Crystal & Space group & Case & Theory & Remark & Result \\
\hline
K$_{2}$Se$_{3}$ & No. 36 & positive charge carriers (holes) & r²SCAN+SOC & The undoped crystal's own electrons and holes change the coefficient by 10 μV/K or more up to 10¹⁹ per cm³ at 900 K, and the second set's often at heavier doping and lower temperature too. Those values, of which some even have their sign reversed, hang on the gap, and on giving electrons and holes the same relaxation time. r2SCAN usually makes a gap too narrow. HSE06 gives these bands a gap of 1.49 eV & Seebeck coefficient S at T = 900 K and doping concentration 1e+18 cm⁻³ -271 μV/K; Seebeck coefficient S at T = 900 K and doping concentration 1e+19 cm⁻³ 483 μV/K; Seebeck coefficient S at T = 900 K and doping concentration 1e+20 cm⁻³ 361 μV/K; Seebeck coefficient S at T = 900 K and doping concentration 1e+21 cm⁻³ 168 μV/K \\
LiAlCl4 & P21/c & holes & HSE06+SOC & The holes are so heavy that they may hop rather than move in bands, which the calculation assumes & Seebeck coefficient S at T = 900 K and doping concentration 1e+18 cm⁻³ 864 μV/K; Seebeck coefficient S at T = 900 K and doping concentration 1e+19 cm⁻³ 666 μV/K; Seebeck coefficient S at T = 900 K and doping concentration 1e+20 cm⁻³ 468 μV/K; Seebeck coefficient S at T = 900 K and doping concentration 1e+21 cm⁻³ 269 μV/K \\
Ru2ZrSi & Fm-3m & electrons & r²SCAN+SOC & The undoped crystal's own electrons and holes change the coefficient by 10 μV/K or more up to 10¹⁹ per cm³ at 600 K and up to 10²⁰ at 900 K, and the second set's often at heavier doping and lower temperature too. Those values, of which some even have their sign reversed, hang on the gap, and on giving electrons and holes the same relaxation time. HSE06 gives these bands a gap of 0.89 eV & Seebeck coefficient S at T = 900 K and doping concentration 1e+18 cm⁻³ 116 μV/K; Seebeck coefficient S at T = 900 K and doping concentration 1e+19 cm⁻³ 48 μV/K; Seebeck coefficient S at T = 900 K and doping concentration 1e+20 cm⁻³ -316 μV/K; Seebeck coefficient S at T = 900 K and doping concentration 1e+21 cm⁻³ -202 μV/K \\
Au2SnF8 & P-1 & electrons & HSE06+SOC & - & Seebeck coefficient S at T = 900 K and doping concentration 1e+18 cm⁻³ -812 μV/K; Seebeck coefficient S at T = 900 K and doping concentration 1e+19 cm⁻³ -614 μV/K; Seebeck coefficient S at T = 900 K and doping concentration 1e+20 cm⁻³ -415 μV/K; Seebeck coefficient S at T = 900 K and doping concentration 1e+21 cm⁻³ -211 μV/K \\
γ-TeO$_{2}$ & - & conduction-band electrons & HSE06+SOC & - & Seebeck coefficient S at T = 900 K and doping concentration 1e+18 cm⁻³ -684 μV/K; Seebeck coefficient S at T = 900 K and doping concentration 1e+19 cm⁻³ -486 μV/K; Seebeck coefficient S at T = 900 K and doping concentration 1e+20 cm⁻³ -292 μV/K; Seebeck coefficient S at T = 900 K and doping concentration 1e+21 cm⁻³ -123 μV/K \\
Lu$_{3}$AlO$_{6}$ & No. 148 & positive charge carriers (holes) & r²SCAN+SOC & The holes are so heavy that they may hop rather than move in bands, which the calculation assumes & Seebeck coefficient S at T = 900 K and doping concentration 1e+18 cm⁻³ 850 μV/K; Seebeck coefficient S at T = 900 K and doping concentration 1e+19 cm⁻³ 651 μV/K; Seebeck coefficient S at T = 900 K and doping concentration 1e+20 cm⁻³ 453 μV/K; Seebeck coefficient S at T = 900 K and doping concentration 1e+21 cm⁻³ 255 μV/K \\
Hg$_{2}$CdS$_{3}$ & No. 36 & conduction-band electrons & r²SCAN+SOC & The undoped crystal's own electrons and holes change the coefficient by 10 μV/K or more up to 10¹⁸ per cm³ at 900 K, and the second set's often at heavier doping and lower temperature too. Those values hang on the gap, and on giving electrons and holes the same relaxation time. r2SCAN usually makes a gap too narrow. HSE06 gives these bands a gap of 1.02 eV & Seebeck coefficient S at T = 900 K and doping concentration 1e+18 cm⁻³ -207 μV/K; Seebeck coefficient S at T = 900 K and doping concentration 1e+19 cm⁻³ -148 μV/K \\
α-BBO (BaB$_{2}$O$_{4}$) & - & conduction-band electrons & r²SCAN+SOC & - & Seebeck coefficient S at T = 900 K and doping concentration 1e+18 cm⁻³ -572 μV/K; Seebeck coefficient S at T = 900 K and doping concentration 1e+19 cm⁻³ -375 μV/K; Seebeck coefficient S at T = 900 K and doping concentration 1e+20 cm⁻³ -185 μV/K; Seebeck coefficient S at T = 900 K and doping concentration 1e+21 cm⁻³ -48 μV/K \\
La$_{2}$Ti$_{2}$O$_{7}$ & No. 4 & positive charge carriers (holes) & HSE06+SOC & The holes are so heavy that they may hop rather than move in bands, which the calculation assumes & Seebeck coefficient S at T = 900 K and doping concentration 1e+18 cm⁻³ 816 μV/K; Seebeck coefficient S at T = 900 K and doping concentration 1e+19 cm⁻³ 618 μV/K; Seebeck coefficient S at T = 900 K and doping concentration 1e+20 cm⁻³ 420 μV/K; Seebeck coefficient S at T = 900 K and doping concentration 1e+21 cm⁻³ 224 μV/K \\
SrLa2S2F4 & I4/mmm & holes & r²SCAN+SOC & - & Seebeck coefficient S at T = 900 K and doping concentration 1e+18 cm⁻³ 772 μV/K; Seebeck coefficient S at T = 900 K and doping concentration 1e+19 cm⁻³ 574 μV/K; Seebeck coefficient S at T = 900 K and doping concentration 1e+20 cm⁻³ 379 μV/K; Seebeck coefficient S at T = 900 K and doping concentration 1e+21 cm⁻³ 209 μV/K \\
Ga$_{2}$O$_{3}$ & No. 60 & conduction-band electrons & HSE06+SOC & - & Seebeck coefficient S at T = 900 K and doping concentration 1e+18 cm⁻³ -457 μV/K; Seebeck coefficient S at T = 900 K and doping concentration 1e+19 cm⁻³ -263 μV/K; Seebeck coefficient S at T = 900 K and doping concentration 1e+20 cm⁻³ -100 μV/K \\
Li$_{2}$BaMg(PO$_{4}$)$_{2}$ & No. 147 & positive charge carriers (holes) & HSE06+SOC & - & Seebeck coefficient S at T = 900 K and doping concentration 1e+18 cm⁻³ 864 μV/K; Seebeck coefficient S at T = 900 K and doping concentration 1e+19 cm⁻³ 665 μV/K; Seebeck coefficient S at T = 900 K and doping concentration 1e+20 cm⁻³ 467 μV/K; Seebeck coefficient S at T = 900 K and doping concentration 1e+21 cm⁻³ 268 μV/K \\
Bi(HSeO$_{3}$)(SeO$_{3}$) & No. 9 & positive charge carriers (holes) & HSE06+SOC & - & Seebeck coefficient S at T = 900 K and doping concentration 1e+18 cm⁻³ 814 μV/K; Seebeck coefficient S at T = 900 K and doping concentration 1e+19 cm⁻³ 616 μV/K; Seebeck coefficient S at T = 900 K and doping concentration 1e+20 cm⁻³ 417 μV/K; Seebeck coefficient S at T = 900 K and doping concentration 1e+21 cm⁻³ 220 μV/K \\
YPtGe2 & Immm & holes & HSE06+SOC & - & Seebeck coefficient S at T = 900 K and doping concentration 1e+18 cm⁻³ 12 μV/K; Seebeck coefficient S at T = 900 K and doping concentration 1e+19 cm⁻³ 12 μV/K; Seebeck coefficient S at T = 900 K and doping concentration 1e+20 cm⁻³ 12 μV/K; Seebeck coefficient S at T = 900 K and doping concentration 1e+21 cm⁻³ 14 μV/K \\
Ag2GaAlO4 & P-3m1 & electrons & HSE06+SOC & - & Seebeck coefficient S at T = 900 K and doping concentration 1e+18 cm⁻³ -541 μV/K; Seebeck coefficient S at T = 900 K and doping concentration 1e+19 cm⁻³ -344 μV/K; Seebeck coefficient S at T = 900 K and doping concentration 1e+20 cm⁻³ -161 μV/K \\
AgScCr$_{2}$O$_{8}$·2H$_{2}$O & No. 2 & conduction-band electrons & HSE06+SOC & - & Seebeck coefficient S at T = 900 K and doping concentration 1e+18 cm⁻³ -822 μV/K; Seebeck coefficient S at T = 900 K and doping concentration 1e+19 cm⁻³ -624 μV/K; Seebeck coefficient S at T = 900 K and doping concentration 1e+20 cm⁻³ -425 μV/K; Seebeck coefficient S at T = 900 K and doping concentration 1e+21 cm⁻³ -228 μV/K \\
Ba$_{2}$InGaS$_{5}$ & No. 36 & positive charge carriers (holes) & r²SCAN+SOC & - & Seebeck coefficient S at T = 900 K and doping concentration 1e+18 cm⁻³ 723 μV/K; Seebeck coefficient S at T = 900 K and doping concentration 1e+19 cm⁻³ 525 μV/K; Seebeck coefficient S at T = 900 K and doping concentration 1e+20 cm⁻³ 330 μV/K; Seebeck coefficient S at T = 900 K and doping concentration 1e+21 cm⁻³ 156 μV/K \\
beta-WP$_{2}$ & - & positive charge carriers (holes) & r²SCAN+SOC & The undoped crystal's own electrons and holes change the coefficient by 10 μV/K or more up to 10²¹ per cm³ at 300 K, up to 10²¹ at 600 K and up to 10²¹ at 900 K, and the second set's often at heavier doping and lower temperature too. Those values hang on the overlap, and on giving electrons and holes the same relaxation time. r2SCAN can close a real gap. HSE06 gives these bands no gap & Seebeck coefficient S at T = 900 K and doping concentration 1e+18 cm⁻³ 0 μV/K; Seebeck coefficient S at T = 900 K and doping concentration 1e+19 cm⁻³ 0 μV/K; Seebeck coefficient S at T = 900 K and doping concentration 1e+20 cm⁻³ 0 μV/K; Seebeck coefficient S at T = 900 K and doping concentration 1e+21 cm⁻³ 4 μV/K \\
Sr$_{2}$BiVO$_{6}$ & No. 36 & conduction-band electrons & r²SCAN+SOC & - & Seebeck coefficient S at T = 900 K and doping concentration 1e+18 cm⁻³ -734 μV/K; Seebeck coefficient S at T = 900 K and doping concentration 1e+19 cm⁻³ -535 μV/K; Seebeck coefficient S at T = 900 K and doping concentration 1e+20 cm⁻³ -338 μV/K; Seebeck coefficient S at T = 900 K and doping concentration 1e+21 cm⁻³ -146 μV/K \\
KSe3 & C2 & electrons & r²SCAN+SOC & The undoped crystal's own electrons and holes change the coefficient by 10 μV/K or more up to 10¹⁸ per cm³ at 600 K and up to 10¹⁹ at 900 K, and the second set's often at heavier doping and lower temperature too. Those values hang on the gap, and on giving electrons and holes the same relaxation time. r2SCAN usually makes a gap too narrow. HSE06 gives these bands a gap of 1.12 eV & Seebeck coefficient S at T = 900 K and doping concentration 1e+18 cm⁻³ -162 μV/K; Seebeck coefficient S at T = 900 K and doping concentration 1e+19 cm⁻³ -417 μV/K; Seebeck coefficient S at T = 900 K and doping concentration 1e+20 cm⁻³ -296 μV/K; Seebeck coefficient S at T = 900 K and doping concentration 1e+21 cm⁻³ -116 μV/K \\
Cu$_{2}$HgGeSe$_{2}$S$_{2}$ & No. 42 & positive charge carriers (holes) & r²SCAN+SOC & The undoped crystal's own electrons and holes change the coefficient by 10 μV/K or more up to 10¹⁸ per cm³ at 300 K, up to 10¹⁹ at 600 K and up to 10²⁰ at 900 K, and the second set's often at heavier doping and lower temperature too. Those values, of which some even have their sign reversed, hang on the gap, and on giving electrons and holes the same relaxation time. r2SCAN usually makes a gap too narrow. HSE06 gives these bands a gap of 0.81 eV & Seebeck coefficient S at T = 900 K and doping concentration 1e+18 cm⁻³ -93 μV/K; Seebeck coefficient S at T = 900 K and doping concentration 1e+19 cm⁻³ -30 μV/K; Seebeck coefficient S at T = 900 K and doping concentration 1e+20 cm⁻³ 290 μV/K; Seebeck coefficient S at T = 900 K and doping concentration 1e+21 cm⁻³ 175 μV/K \\
HgCd3Se4 & P-43m & electrons & r²SCAN+SOC & The undoped crystal's own electrons and holes change the coefficient by 10 μV/K or more up to 10¹⁸ per cm³ at 900 K, and the second set's often at heavier doping and lower temperature too. Those values hang on the gap, and on giving electrons and holes the same relaxation time. r2SCAN usually makes a gap too narrow. HSE06 gives these bands a gap of 0.94 eV & Seebeck coefficient S at T = 900 K and doping concentration 1e+18 cm⁻³ -241 μV/K; Seebeck coefficient S at T = 900 K and doping concentration 1e+19 cm⁻³ -142 μV/K \\
Y$_{6}$WO$_{12}$ & No. 148 & conduction-band electrons & r²SCAN+SOC & The electrons are so heavy that they may hop rather than move in bands, which the calculation assumes & Seebeck coefficient S at T = 900 K and doping concentration 1e+18 cm⁻³ -793 μV/K; Seebeck coefficient S at T = 900 K and doping concentration 1e+19 cm⁻³ -595 μV/K; Seebeck coefficient S at T = 900 K and doping concentration 1e+20 cm⁻³ -396 μV/K; Seebeck coefficient S at T = 900 K and doping concentration 1e+21 cm⁻³ -194 μV/K \\
MgCdS2 & Cm & holes & r²SCAN+SOC & - & Seebeck coefficient S at T = 900 K and doping concentration 1e+18 cm⁻³ 773 μV/K; Seebeck coefficient S at T = 900 K and doping concentration 1e+19 cm⁻³ 575 μV/K; Seebeck coefficient S at T = 900 K and doping concentration 1e+20 cm⁻³ 379 μV/K; Seebeck coefficient S at T = 900 K and doping concentration 1e+21 cm⁻³ 196 μV/K \\
SrAg$_{2}$F$_{8}$ & No. 97 & positive charge carriers (holes) & r²SCAN+SOC & - & Seebeck coefficient S at T = 900 K and doping concentration 1e+18 cm⁻³ 854 μV/K; Seebeck coefficient S at T = 900 K and doping concentration 1e+19 cm⁻³ 656 μV/K; Seebeck coefficient S at T = 900 K and doping concentration 1e+20 cm⁻³ 458 μV/K; Seebeck coefficient S at T = 900 K and doping concentration 1e+21 cm⁻³ 262 μV/K \\
NaTaN$_{2}$ & No. 166 & conduction-band electrons & HSE06+SOC & - & Seebeck coefficient S at T = 900 K and doping concentration 1e+18 cm⁻³ -717 μV/K; Seebeck coefficient S at T = 900 K and doping concentration 1e+19 cm⁻³ -519 μV/K; Seebeck coefficient S at T = 900 K and doping concentration 1e+20 cm⁻³ -324 μV/K; Seebeck coefficient S at T = 900 K and doping concentration 1e+21 cm⁻³ -150 μV/K \\
α-Li$_{3}$AlH$_{6}$ & - & positive charge carriers (holes) & HSE06+SOC & - & Seebeck coefficient S at T = 900 K and doping concentration 1e+18 cm⁻³ 783 μV/K; Seebeck coefficient S at T = 900 K and doping concentration 1e+19 cm⁻³ 585 μV/K; Seebeck coefficient S at T = 900 K and doping concentration 1e+20 cm⁻³ 387 μV/K; Seebeck coefficient S at T = 900 K and doping concentration 1e+21 cm⁻³ 193 μV/K \\
La$_{3}$WN$_{5}$ & No. 140 & positive charge carriers (holes) & HSE06+SOC & - & Seebeck coefficient S at T = 900 K and doping concentration 1e+18 cm⁻³ 779 μV/K; Seebeck coefficient S at T = 900 K and doping concentration 1e+19 cm⁻³ 582 μV/K; Seebeck coefficient S at T = 900 K and doping concentration 1e+20 cm⁻³ 384 μV/K; Seebeck coefficient S at T = 900 K and doping concentration 1e+21 cm⁻³ 187 μV/K \\
Sr$_{2}$(NO$_{3}$)(OH)$_{3}$ & No. 189 & positive charge carriers (holes) & HSE06+SOC & The holes are so heavy that they may hop rather than move in bands, which the calculation assumes & Seebeck coefficient S at T = 900 K and doping concentration 1e+18 cm⁻³ 892 μV/K; Seebeck coefficient S at T = 900 K and doping concentration 1e+19 cm⁻³ 694 μV/K; Seebeck coefficient S at T = 900 K and doping concentration 1e+20 cm⁻³ 496 μV/K; Seebeck coefficient S at T = 900 K and doping concentration 1e+21 cm⁻³ 297 μV/K \\
CuGaOS & No. 14 & positive charge carriers (holes) & r²SCAN+SOC & The undoped crystal's own electrons and holes change the coefficient by 10 μV/K or more up to 10¹⁹ per cm³ at 600 K and up to 10²⁰ at 900 K, and the second set's often at heavier doping and lower temperature too. Those values, of which some even have their sign reversed, hang on the gap, and on giving electrons and holes the same relaxation time. r2SCAN usually makes a gap too narrow. HSE06 gives these bands a gap of 1.33 eV & Seebeck coefficient S at T = 900 K and doping concentration 1e+18 cm⁻³ -168 μV/K; Seebeck coefficient S at T = 900 K and doping concentration 1e+19 cm⁻³ -55 μV/K; Seebeck coefficient S at T = 900 K and doping concentration 1e+20 cm⁻³ 360 μV/K; Seebeck coefficient S at T = 900 K and doping concentration 1e+21 cm⁻³ 200 μV/K \\
Sr$_{2}$NH & No. 166 & positive charge carriers (holes) & r²SCAN+SOC & The holes are so heavy that they may hop rather than move in bands, which the calculation assumes & Seebeck coefficient S at T = 900 K and doping concentration 1e+18 cm⁻³ 970 μV/K; Seebeck coefficient S at T = 900 K and doping concentration 1e+19 cm⁻³ 772 μV/K; Seebeck coefficient S at T = 900 K and doping concentration 1e+20 cm⁻³ 574 μV/K; Seebeck coefficient S at T = 900 K and doping concentration 1e+21 cm⁻³ 375 μV/K \\
LuCuO$_{2}$ & No. 166 & positive charge carriers (holes) & r²SCAN+SOC & - & Seebeck coefficient S at T = 900 K and doping concentration 1e+18 cm⁻³ 876 μV/K; Seebeck coefficient S at T = 900 K and doping concentration 1e+19 cm⁻³ 678 μV/K; Seebeck coefficient S at T = 900 K and doping concentration 1e+20 cm⁻³ 480 μV/K; Seebeck coefficient S at T = 900 K and doping concentration 1e+21 cm⁻³ 281 μV/K \\